Computed values

* amorphous InGaZnO4 of low density (5.24 g/cm³), In atom (with a share of the trapped electrons; neighbours O at 2.08, 2.21 and 2.25 Å; nearest metal Zn at 2.66 Å; 2.96 Å from the defect) at interstitial H (charge -1; as a hydroxyl; nearest metals Ga at 2.5 Å, In at 2.6 Å, In at 2.9 Å, Ga at 2.9 Å and In at 3.0 Å): LAK on r²SCAN geometries (remark: such values missed their lab check, which had only other elements; a learned potential made the glass; metals trap two of the electrons, and in HSE06 such forms are almost never as stable as charge +1; includes a lasting rearrangement of the glass) C_Q (e²qQ/h) of ¹¹⁵In -444 MHz, asymmetry parameter of the nuclear quadrupole interaction 0.23